First-principles data

Within LDA on r2SCAN+rVV10 geometries, a free-standing (101)-oriented film of polar orthorhombic HfO2 (Pmn21, 6 cation layers thick) (indexing cell: 3.4 × 5.1 × 3.8 Å, surfaces: bare, face naming: by as-cut polarization) (remark: not checked against measurements) is found to have a bulk energy difference ΔE, parent phase minus monoclinic (P21/c) phase of 101.0 meV per cation.